Q: What does transition-state theory on HSE06-D3(BJ)//r²SCAN+rVV10 give for the reaction O-H* + Ru(dmbd)(CO)3 → O-Ru(CO)3(dmbd·H)* (Ru(dmbd)(CO)3 = tricarbonyl(2,3-dimethylbutadiene)ruthenium) at a full inhibitor layer of acetic acid (bound by AcOH + OH* → C2H3O2* + H2O; 3.4 per nm²) on OH-terminated amorphous SiO2 (4.1 OH nm⁻²) (1.45 nm² supercell, gas pressure 10 Pa) (remark: not checked against measurements; one patch of a glass that a learned potential made; the slab has a lower form; with estimated vibrations)?
A: The lg(r_net / s⁻¹) per site, competing pathways excluded, T = 150 °C is -26.5, the lg(r_net / s⁻¹) per site, competing pathways excluded, T = 250 °C is -21.5 and the lg(r_net / s⁻¹) per site, competing pathways excluded, T = 350 °C is -18.1.

Q: What does transition-state theory on rev-vdW-DF2//r²SCAN+rVV10 give for the reaction Ru(PhEt)(Et-chd) → Ru(PhEt)* + Et-chd* (Ru(PhEt)(Et-chd) = (1-ethyl-1,4-cyclohexadiene)(ethylbenzene)ruthenium) at a full inhibitor layer of butylphosphonic acid (bound by BuPO3H2 → PC4H10O3* + ½ H2; 5.7 per nm²), less one molecule per cell, on clean Ru(0001) (1.57 nm² supercell, gas pressure 10 Pa) (remark: not checked against measurements; from a constrained structure, not a true saddle; its electronic state is in doubt; the final products' energy is unknown; the inhibitors move aside, over an unknown barrier; the reference layer relaxed to a lower form; with estimated vibrations)?
A: The lg(r_net / s⁻¹) per site, competing pathways excluded, T = 150 °C is -88.2, the lg(r_net / s⁻¹) per site, competing pathways excluded, T = 250 °C is -71.4 and the lg(r_net / s⁻¹) per site, competing pathways excluded, T = 350 °C is -59.9.

Q: What does transition-state theory on rev-vdW-DF2//r²SCAN+rVV10 give for the reaction APTES → C9H22NO3Si* + H* (by C-H scission; APTES = (3-aminopropyl)triethoxysilane) on clean W(110) (1.13 nm² supercell, gas pressure 10 Pa) (remark: this method missed its lab check on sticking probabilities; with estimated vibrations)?
A: The lg(r_net / s⁻¹) per site, competing pathways excluded, T = 150 °C is 4.2, the lg(r_net / s⁻¹) per site, competing pathways excluded, T = 250 °C is 4.2, the lg(r_net / s⁻¹) per site, competing pathways excluded, T = 350 °C is 4.2 and the lg(r_net / s⁻¹) per site, competing pathways excluded, T = 450 °C is 4.1.

Q: What does transition-state theory on optB88-vdW//r²SCAN+rVV10 give for the reaction N-H* + TiCl4 → N-TiCl3* + HCl at a full inhibitor layer of acetylacetone (enol) (bound by Hacac + NH2* → C5H7O2* + NH3; 3.4 per nm²), less one molecule per cell, on amorphous Si3N4 with 4.3 NH2 and 4.3 NH per nm² (1.16 nm² cell, gas at 10 Pa) (remark: not checked against measurements; its edge-sharing tetrahedra may be unusually reactive; one patch of a glass that a learned potential made; the slab has a lower form; with estimated vibrations)?
A: The lg(r_net / s⁻¹) per site, competing pathways excluded, T = 150 °C is -12.2, the lg(r_net / s⁻¹) per site, competing pathways excluded, T = 250 °C is -10.1 and the lg(r_net / s⁻¹) per site, competing pathways excluded, T = 350 °C is -8.6.